A (110) slab of cubic AlN (space group No. 216) (18.6 Å film) was studied in DFT-PBEsol, where its surface energy per unit area equals 2.43 J/m^2.
A (0001) slab of Ag3As (space group No. 194) (9.6 Å film) was studied in PET-OMat-S (machine-learned potential), where its surface energy per unit area equals 0.54 J/m^2.
Within EAM (force field), a (001) slab of Pt2Pd3 (space group No. 71) (20.9 Å film) is found to have a surface energy per unit area of 1.76 J/m^2.
Within DFT-PBE, a (101) slab of CuO (space group No. 131) (7.6 Å film) is found to have a surface energy per unit area of 0.81 J/m^2.
A (001) slab of Ag (16.0 Å film) was studied in SCC-DFTB (tight binding), where its surface energy per unit area equals 1.22 J/m^2. Measurements on Ag (Fm-3m) find a mean surface energy of 1.13 J/m².
Within PET-OMat-S (machine-learned potential), a (100) slab of WAl2 (space group No. 65) (7.3 Å film) is found to have a surface energy per unit area of 1.65 J/m^2.
A (110) slab of ZnTe (8.7 Å film) was studied in MACE-MPA-0+D3(BJ) (machine-learned potential), where its surface energy per unit area equals 0.40 J/m^2. Measurements on the (110) surface of ZnTe (F-43m) find a surface energy of 0.56 J/m² ((110) face, fracture energy, fracture experiments).
The (110) surface of Ti2AuCu (space group P4mm) (4.5 Å film) was studied in DFT-PBEsol, where its surface energy per unit area equals 1.82 J/m^2.